Simulation summary

Q: What does DFT (r2SCAN) give for cubic BaMoO₃ (+0.5% uniaxial strain along [001]) (remark: without LO-TO splitting)?
A: The maximum zone-center phonon frequency (no LO-TO splitting) is 535 cm⁻¹.